formula	symmetry	system	method	result
GaN₃ScY	Imm2, no. 44	ε_biax = -1.5% in the (001) plane	PBEsol	distance from Y to its farthest first-shell neighbor 2.378 Å; strain component in the direction normal to (001) 0.909 %
In₂N₄ScY	P2/m, no. 10	[100] axis strained uniaxially by +0.5%	PBEsol	distance from Y to its farthest first-shell neighbor 2.348 Å; mean strain normal to the load axis -0.130 %